bare amorphous InGaZnO4, reaction ZnEt2 → ZnEt* + Et* (dissociative adsorption), 1.16 nm² cell / r²SCAN+rVV10 (remark: one patch of a glass that a learned potential made) / vacuum-referenced highest occupied level of the unreacted slab -7.24 eV / slab LUMO energy relative to vacuum before the reaction step -5.32 eV / Δμ (outward, per cell), adsorbed products minus pre-step surface 0.30 e Å
amorphous oxide with a metal composition of In:Ga:Zn = 3:1:2, O atom (bonded to 2 In, 1 Ga and 1 Zn; to 1 In, 2 Ga and 1 Zn without the defect; 1.47 Å from the defect) at an O vacancy (charge +2; the missing O was bonded to 2 In, 1 Ga and 1 Zn; nearest metals In at 1.9 Å, Ga at 2.0 Å, In at 2.6 Å, In at 2.9 Å and Zn at 3.2 Å) / HSE06 on r²SCAN geometries (remark: such values missed their lab check; a learned potential made the glass; includes a lasting rearrangement of the glass) / C_Q(¹⁷O) 1.76 MHz
heavily doped AlSb (F-43m) with 3.12% substitution of Sb by C ([C] = 5.4×10²⁰ cm⁻³), non-SOC calculation, ordered array of charge-neutral dopants, undoped r2SCAN+rVV10 cell parameters / TASK on r²SCAN geometries (remark: not checked against measurements) / no. of itinerant holes per dopant atom 1
C penetration into Ru(101̄1), 1.5 × 10¹⁴ C atoms/cm², from the preferred adsorption site to the preferred site up to 2.15 Å below the surface / BEEF-vdW + harmonic transition-state theory on rescaled rev-vdW-DF2 geometries and vibrations (remark: the same calculation in rev-vdW-DF2 missed its lab check) / common logarithm of the first-order rate constant (s⁻¹) at 200 °C -3.7 / common logarithm of the first-order rate constant (s⁻¹) at 300 °C -0.8 / common logarithm of the first-order rate constant (s⁻¹) at 400 °C 1.3
HF-assisted hydrolysis of the Si–O bond in the SiO₂ cluster model Si(OSiH₃)₃-OH in aqueous solution, with 3 extra explicit water molecules and 1 M etchant, via an associative route / ωB97M-V/SMD//B3LYP-D4 (remark: this method missed its lab check) / G_rel of the reactant complex (RC) at 25 °C, with the infinitely separated reactants set to zero 23.5 kJ/mol / Gibbs free energy of the first transition state (Si-O bond formation and 3 H transfers) relative to the separated reactants at 25 °C 84.0 kJ/mol / G(adduct intermediate) − G(separated reactants) at 25 °C 61.3 kJ/mol / Gibbs energy of the Si–O cleavage transition state (TS2) at 25 °C measured from the reactants at infinite separation 64.4 kJ/mol / ΔG(separated reactants → product complex) at 25 °C 28.4 kJ/mol
vanadium nitride (VN) (P6̄m2), vacancy-assisted Ge migration, on the V sublattice, in a pair with one V vacancy / RPBE on r²SCAN geometries (remark: not checked against measurements; a structure wasn't relaxed in its final electronic state; activation energies built on it missed their lab check) / in-plane migration barrier, (001) plane 2.59 eV / Em (3D), upper bound 2.82 eV / highest saddle-point energy for solute jumps, relative to the most stable solute–vacancy pair 0.46 eV
GaAs (110) (clean surface, in-plane strain +3.0%), reaction Ga(CH3)3(g) → Ga(CH3)2* + CH3* (dissociative adsorption; Ga(CH3)2 goes to the As atom and CH3 to the Ga atom) at two bonded surface atoms (bare Ga and bare As), periodic surface cell, 1.44 nm² / HSE06-D3(BJ)//r²SCAN+rVV10 (remark: not checked against measurements) / adsorption energy before reaction (negative if bound) -1.11 eV / overall reaction energy, from the separated reactants to the product -1.67 eV
OH⁻/N(CH₃)₄⁺-driven aqueous cleavage of the Si-O bond in the SiO_xN_y model cluster Si(NH₂)(OH)₂-OSiH₃, 3 additional explicit water molecules, 1 M preassociated etchant, associative pathway / r²SCAN-D4/SMD//B3LYP-D4 (remark: this method missed its lab check; in ωB97M-V/SMD it lies below a neighboring minimum, so is no barrier from that side) / ΔG(separated reactants → H-transfer TS3) at 25 °C -16.9 kJ/mol
dissociation step *CCHCHCC → *CHCHCC + *C on the (110) facet of RuAl terminated by both Al and Ru / harmonic transition-state theory on r²SCAN+rVV10//rev-vdW-DF2 (remark: the same calculation in rev-vdW-DF2 missed its lab check on barriers; the slab's lower magnetic state isn't used) / log10(kf/s⁻¹) at 200 °C -1.2 / log10(kf/s⁻¹) at 300 °C 1.4 / log10(kf/s⁻¹) at 400 °C 3.2 / log10 kb (s⁻¹ per site, unit coverages) at 300 °C 0.4
θ-aluminum oxide, Si_Al, charge 0, spin 1/2, on the Al site with 4 O at a mean 1.77 Å, about C1 symmetry, nucleus: O with 1 Si at 1.75 Å and 3 Al at 1.99 to 2.07 Å, 1.75 Å from the atom with the most spin / HSE06 (remark: this charge is never the stable one) / ¹⁷O A-tensor eigenvalue of smallest magnitude -105 MHz / principal component of A(¹⁷O) with the second-largest magnitude -106 MHz / largest-magnitude principal value of the ¹⁷O hyperfine tensor -135 MHz / core-polarization contribution to the ¹⁷O isotropic hyperfine coupling constant 5.69 MHz
parallel bilayer of H-WTe2 on ZrS2 in AbC CaC stacking, stacking written from the bottom layer up, anion sites capitalized, lattice mismatch fully accommodated by strain / rev-vdW-DF2 (remark: not checked against measurements; rough, as the gap is nearly or fully closed) / potential step ΔV (upper minus lower vacuum) 616.5 mV
amorphous ternary oxide containing indium and gallium in a mole ratio of 2 to 1, O atom (neighbours Ga at 2.00 Å (which has 5 O), In at 2.11 Å (6 O), In at 2.16 Å (6 O), In at 2.21 Å (5 O)), pristine, quenched model 7, 1 eV broadening, energies calibrated against the measured ZnO peak / r²SCAN with half a core hole (remark: not checked against measurements; a learned potential made the glass) / O K-edge absorption cross section at the 1st of 3 peaks 0.97 Mb / cross section at the 2nd of 3 maxima in the O K-edge NEXAFS 0.80 Mb / maximum cross-section of the 3rd of 3 peaks in the O K-edge absorption spectrum 1.02 Mb
fluorinated wurtzite ZnO(10-10), with 11.9 F per nm², ligand transfer F* + SiF2Cl2 → Cl* + SiF3Cl, which hands Cl to a top Zn atom (originally bonded to 4 F and 1 O), 1.34 nm² cell / rev-vdW-DF2//r²SCAN+rVV10 (remark: r2SCAN+rVV10 missed its lab check on barriers; the surface is metastable, as it has a lower form) / energy barrier from the adsorbed state 0.46 eV / ΔETS (relative to the separated reactants) 0.14 eV / barrier for the reverse step, starting from the adsorbed products 1.44 eV / overall barrier height with desorption, max(Ej − Ei) for state j after state i 0.46 eV
monoclinic hafnia (P2₁/c), Liᵢ–Al_Hf pair, charge +1, spin 1/2, about C1 symmetry, nucleus: O with 1 Al at 1.90 Å, 1 Li at 2.08 Å and 2 Hf at 2.08 to 2.17 Å, 2.63 Å from the atom with the most spin / r²SCAN on HSE06 geometries (remark: in a test radical the isotropic part was over 25% off the all-electron value) / isotropic hyperfine parameter a for ¹⁷O -3.67 MHz / ¹⁷O anisotropic hfi parameter (A∥ − a)/2 -3.54 MHz
dissociation of adsorbed Si₃H₈ into adsorbed SiH₃SiH₂SiH₂ and H on the F-covered, Si-terminated Mo₃Si(110) surface (14.8 F nm⁻²), cell cross-section 1.35 nm^2 / optB88-vdW//rev-vdW-DF2 (remark: the same calculation in rev-vdW-DF2 missed its lab check on clean surfaces' barriers; the surface itself rearranges; the layer rearranges into a lower form than its reference; it may split as it lands; the layer has a lower arrangement that the search missed; counts from the reactant's rearranged layer; the top may be too high, as its layer is in a higher form than the reactant's; may include a further rebuilding of the surface) / activation energy from the adsorbed reactant 0.74 eV
clean Cu(111), surface Cu atom (bonded to H and 9 Cu, and to Si of the adsorbate; level with the adsorbate-free surface's top heavy atom; one of 2 alike) beside intact adsorbed SiH3(NEt2), at a coverage of 1.14/nm² / RPBE ΔSCF on r²SCAN+rVV10 geometries (remark: its lab check passed, but had no case like this) / Cu 2p3/2 core-level binding energy (CLBE, Fermi-level reference, aligned to one measured peak) 933.38 eV / Cu 2p3/2 CLS relative to the substrate component 0.57 eV